Computed values

θ-TaN (11-20) (space group P-6m2, hexagonal), film thickness 7.3 Å
functional: MACE-MPA-0 (machine-learned potential)
surface energy: 2.68 J/m²

ordered Mg0.5Zn0.5Se (space group R3m, rhombohedral), neutral Mg antisite on the Zn site, supercell size: 28 atoms, reference: pure elements
functional: DFT-PBEsol
defect formation energy: -1.15 eV

TaWMoN3 (space group R3, rhombohedral)
functional: DFT-PBEsol
density of states within about 0.4 eV of the Fermi level: 0.469 states/eV per atom

SrAl2Si2 (space group P-3m1, trigonal), Zn at the Al position, on 1 of 12 sublattice sites
functional: DFT-PBEsol
density of states within about 0.4 eV of the Fermi level: 0.186 states/eV per atom

Si5GeN8 (space group Pm)
functional: DFT-PBE
density: 3.518 g/cm³
mean distance to the nearest neighbour: 1.750 Å
lattice constant a: 7.721 Å
lattice constant b: 2.956 Å
lattice constant c: 7.745 Å
β of the conventional cell: 119.8 °

ordered HfS1.75Se0.25 (space group P3m1, trigonal), As at the S position (site 2 of 3), on 1 of 21 sublattice sites
functional: DFT-PBE
remark: doubtful: it includes the strain energy of another functional's geometry
substitution energy: 2.90 eV

MoWS2Te2 (space group P-6m2, hexagonal), neutral H in an interstitial position, (0001) biaxial strain ε = -0.75% (indexed on the ordered crystal's axes), 24 atoms per cell
functional: PBE+D3(BJ)
calculated gap between filled and empty levels: 0.000 eV

Hf5CN4 (space group Immm), neutral Hf vacancy (site 2 of 3), 30-atom cell, from the pure elements
functional: LAK
remark: doubtful: it includes the strain energy of another functional's geometry
defect formation energy: 2.36 eV